Simulation summary

Pb2WO5 (space group Pnma) was studied in PET-OMat-S (machine-learned potential), where its softest optical mode frequency at q = 0 (negative if unstable) equals -95.56 cm-1.
Within PET-OMAD-S (machine-learned potential), Hf4NbTa5Si6 (space group P3, #143) is found to have a softest optical mode frequency at q = 0 (negative if unstable) of 57.59 cm-1.
Within PBEsol, MgCdTe2 (space group P4/mmm, #123) (ε_[001] = -1.5%, uniaxial) is found to have a softest optical mode frequency at q = 0 (negative if unstable) of 24.66 cm-1.
Within rSCAN, SiGe (space group Pmma) (-1% biaxial strain in the (100) plane) is found to have a softest optical mode frequency at q = 0 (negative if unstable) of 106.7 cm-1.
fluorite TiO2 was studied in rigid-ion Morse (force field), where its softest optical mode frequency at q = 0 (negative if unstable) equals 114.0 cm-1.
Within PBEsol, nitratine (NaNO3) (-1.2% biaxial strain parallel to (0001)) is found to have a softest optical mode frequency at q = 0 (negative if unstable) of 62.95 cm-1, a mean electronic dielectric constant ε∞ of 2.287, a zero-frequency electronic refractive index (directional average) of 1.512 and an optical birefringence (extraordinary minus ordinary) of -0.231. Measurements on unstrained NaNO3 (R-3c) find a size of the birefringence of 0.25 (at 589 nm). Measurements on unstrained NaNO3 (nitratine, R-3c) find a refractive index of 1.5 (at 589 nm, mean refractive index).
In4GaBP6 (space group Cm) was studied in PET-OMAD-S (machine-learned potential), where its softest optical mode frequency at q = 0 (negative if unstable) equals 48.52 cm-1.
Within MACE-MPA-0 (machine-learned potential), Cs2Tl2Br3Cl3 (space group Fmm2, #42) is found to have a softest optical mode frequency at q = 0 (negative if unstable) of -29.12 cm-1.
Within SevenNet-l3i5 (machine-learned potential), TiHfCSi (space group R3m, #160) is found to have a softest optical mode frequency at q = 0 (negative if unstable) of 157.9 cm-1.
YSc3AlN5 (space group Cm) was studied in PET-OMat-S (machine-learned potential), where its softest optical mode frequency at q = 0 (negative if unstable) equals 123.3 cm-1.
Within PET-OMat-S (machine-learned potential), cubic SrTiO3 (space group Pm-3m, #221) (ε_[001] = +1%, uniaxial) is found to have a softest optical mode frequency at q = 0 (negative if unstable) of -178.5 cm-1.
Within SevenNet-l3i5 (machine-learned potential), Pb2ScNbO6 (space group P4/mmm, #123) is found to have a softest optical mode frequency at q = 0 (negative if unstable) of -223.2 cm-1.
Fe2CoNi (space group Fm-3m, #225) was studied in SevenNet-l3i5 (machine-learned potential), where its softest optical mode frequency at q = 0 (negative if unstable) equals 157.1 cm-1.
Si (space group C2/m, #12) was studied in Tersoff (force field), where its softest optical mode frequency at q = 0 (negative if unstable) equals 95.26 cm-1.
Ta2MoGa (space group Fm-3m) (on the lattice of Ta2MoHg) was studied in PET-MAD-S 1.6 (machine-learned potential), where its softest optical mode frequency at q = 0 (negative if unstable) equals 73.22 cm-1.
HfTiSO (space group P3m1, #156) was studied in LDA, where its softest optical mode frequency at q = 0 (negative if unstable) equals 170.9 cm-1.